Simulation summary

r2SCAN gives a Nb$_{Ge}$ center (6-fold site) in CaGe$_2$O$_5$ [Pbam, orthorhombic] (1 in 8) a total spin magnetic moment of the cell of 1 μ_B and a largest atomic spin magnetic moment of 0.519 μ_B.
LDA predicts that a neutral V$_{N}$ center (site 2 of 6) in Al$_5$GaN$_6$ [P3m1, trigonal] (48-atom cell) (remark: doubtful) has a total spin magnetic moment of the cell of 0.134 μ_B and a largest atomic spin magnetic moment of 0.038 μ_B.
optB88-vdW gives a Ba$_{Y}$ center in orthorhombic LaO$_3$Y (25% Ba) a total spin magnetic moment of the cell of 1 μ_B and a largest atomic spin magnetic moment of 0.485 μ_B.
rVV10 gives a Ru$_{In}$ center in beta-InSe (1 in 16) a total spin magnetic moment of the cell of 0.917 μ_B and a largest atomic spin magnetic moment of 0.479 μ_B.
PBEsol predicts that V substituting for Si in AlSiCN [P3m1] (1 in 18) has a total spin magnetic moment of the cell of 1 μ_B and a largest atomic spin magnetic moment of 0.729 μ_B.
PBEsol+SOC gives a neutral V$_{Cu}$ center in Cu$_2$S$_5$Sr$_2$U [C2/m, monoclinic] (30-atom cell) (remark: doubtful: the moment doesn't fit the electron count, so bands are partly filled on this k-mesh) a total spin magnetic moment of the cell of 3.889 μ_B, a largest atomic spin magnetic moment of 1.373 μ_B and a largest absolute orbital contribution to an atom's magnetic moment of 1.710 μ_B.
AM05 gives a neutral Mo$_{Li}$ center (site 1 of 2) in LiMoS$_2$ [P-1, triclinic] (32-atom cell) a total spin magnetic moment of the cell of 1 μ_B and a largest atomic spin magnetic moment of 0.570 μ_B.
r2SCAN predicts that a Ge$_{As}$ center (7-fold site) in As$_2$Ca [Pnma, orthorhombic] (1 in 16) (remark: doubtful) has a total spin magnetic moment of the cell of 0.481 μ_B and a largest atomic spin magnetic moment of 0.074 μ_B.
PBEsol predicts that a Fe$_{Si}$ center in beta-O$_7$Si$_2$Y$_2$ [C2/m, monoclinic] (1 in 6) has a total spin magnetic moment of the cell of 4 μ_B and a largest atomic spin magnetic moment of 2.834 μ_B.
PBEsol predicts that Cd substituting for Ga in Sc2GaAlN4 [Pm] (1 in 4) has a total spin magnetic moment of the cell of 1 μ_B and a largest atomic spin magnetic moment of 0.208 μ_B.
SOGGA gives an In$_{Mo}$ center in CrMoO$_6$V$_2$ [R3, rhombohedral] (1 in 4) (remark: not the ground state; doubtful) a total spin magnetic moment of the cell of 19 μ_B and a largest atomic spin magnetic moment of 2.684 μ_B.
optB88-vdW predicts that a neutral Vac$_{Ca}$ center in Ca$_2$O$_3$V [C2/m, monoclinic] (48-atom cell) (remark: doubtful) has a total spin magnetic moment of the cell of 0.180 μ_B and a largest atomic spin magnetic moment of 2.312 μ_B.
PBEsol predicts that a neutral V$_{Sn}$ center (site 1 of 4) in GaMn$_6$Sn$_5$Zr [P-6m2, hexagonal] (39-atom cell) (remark: doubtful) has a total spin magnetic moment of the cell of 38.49 μ_B.
TASK predicts that a neutral N vacancy (site 4 of 4) in InAl2N3 [R3] (24-atom cell) has a total spin magnetic moment of the cell of 0.998 μ_B and a largest atomic spin magnetic moment of 0.056 μ_B.
HISS predicts that a Fe$_{Mn}$ center (4-fold site) in Mn$_5$NiS$_8$ [I-4m2, tetragonal] (1 in 10) has a total spin magnetic moment of the cell of 19 μ_B and a largest atomic spin magnetic moment of 4.058 μ_B.
r2SCAN gives Ge substituting for Ga (site 1 of 2) in FeIr4ZnGa2 [P4/mmm] (1 in 8) a total spin magnetic moment of the cell of 18.14 μ_B and a largest atomic spin magnetic moment of 3.445 μ_B.
PBEsol+SOC gives a vanadium-for-platinum substitution in PtS$_3$TeZr [P3m1, trigonal] (1 in 4) (remark: doubtful: the moment doesn't fit the electron count, so bands are partly filled on this k-mesh) a total spin magnetic moment of the cell of 0.853 μ_B, a largest atomic spin magnetic moment of 0.904 μ_B and a largest absolute orbital contribution to an atom's magnetic moment of 0.039 μ_B.
PBEsol gives P substituting for O (site 2 of 4) in KB2TaO6 [Pmn21] (1 in 24) a total spin magnetic moment of the cell of 1 μ_B and a largest atomic spin magnetic moment of 0.476 μ_B.
LDA+U predicts that a Se$_{F}$ center in CuFSSr [P4/nmm, tetragonal] (1 in 8) (remark: doubtful) has a total spin magnetic moment of the cell of 0.000 μ_B and a largest atomic spin magnetic moment of 0.000 μ_B.
r2SCAN predicts that a Fe$_{Ti}$ center (6-fold site) in 413 MAX phase AlN$_3$Ti$_4$ (4.17% Fe) (remark: doubtful: the moment doesn't fit the electron count, so bands are partly filled on this k-mesh) has a total spin magnetic moment of the cell of 4.4 μ_B and a largest atomic spin magnetic moment of 3.420 μ_B.
LDA gives a Ba$_{K}$ center in Cs$_2$F$_6$KRh [Fm-3m, cubic] (1 in 4) a total spin magnetic moment of the cell of 0.997 μ_B and a largest atomic spin magnetic moment of 0.210 μ_B.
HSEsol predicts that a Co$_{Au}$ center in AuCr$_4$GaS$_8$ [F-43m, cubic] (1 in 4) (remark: not the ground state) has a total spin magnetic moment of the cell of 50.25 μ_B and a largest atomic spin magnetic moment of 2.908 μ_B.
Hartree-Fock gives a neutral V$_{Sc}$ center in RbScTe$_2$ [P6$_3$/mmc, hexagonal] (32-atom cell) (remark: doubtful: the k-mesh, or the interpolation on it, may be too coarse) a total spin magnetic moment of the cell of 0.500 μ_B and a largest atomic spin magnetic moment of 0.081 μ_B.
PBEsol predicts that a Pb$_{In}$ center in InNaSe$_2$ [R-3m, rhombohedral] (1 in 7) (remark: doubtful: the moment doesn't fit the electron count, so bands are partly filled on this k-mesh) has a total spin magnetic moment of the cell of 0.512 μ_B and a largest atomic spin magnetic moment of 0.070 μ_B.
r2SCAN gives a Co$_{Ti}$ center in columbite O$_2$Ti (25% Co) a total spin magnetic moment of the cell of 1 μ_B and a largest atomic spin magnetic moment of 0.722 μ_B.
PBEsol predicts that a neutral V$_{O}$ center in calcite-type BFeO$_3$ [R-3c, rhombohedral] (40-atom cell) (remark: doubtful) has a total spin magnetic moment of the cell of 0.130 μ_B and a largest atomic spin magnetic moment of 3.782 μ_B.
r2SCAN gives a C$_{N}$ center (site 3 of 7) in Al$_3$GaIn$_3$N$_7$ [R3m, rhombohedral] (1 in 21) (remark: doubtful: the moment doesn't fit the electron count, so bands are partly filled on this k-mesh) a total spin magnetic moment of the cell of 0.641 μ_B and a largest atomic spin magnetic moment of 0.145 μ_B.
vdW-DF predicts that a Cl$_{S}$ center in AlCu$_2$GaS$_2$Se$_2$ [C2, monoclinic] (25% Cl) has a total spin magnetic moment of the cell of 0.937 μ_B and a largest atomic spin magnetic moment of 0.378 μ_B.
r2SCAN gives a neutral V$_{Al}$ center in Al$_2$S$_4$Sr [Cccm, orthorhombic] (28-atom cell) a total spin magnetic moment of the cell of 1 μ_B and a largest atomic spin magnetic moment of 0.259 μ_B.
r2SCAN predicts that a neutral V$_{F}$ center in F$_6$Na$_2$Ti [P-31m, trigonal] (27-atom cell) has a total spin magnetic moment of the cell of 1 μ_B and a largest atomic spin magnetic moment of 0.550 μ_B.
r2SCAN+rVV10 predicts that a neutral Li interstitial in LaOH [F-43m] (24-atom cell) (remark: doubtful) has a total spin magnetic moment of the cell of 1 μ_B.
PBEsol predicts that a Mo$_{Ta}$ center in LiO$_3$Ta [Cmcm, orthorhombic] (1 in 6) has a total spin magnetic moment of the cell of 1 μ_B.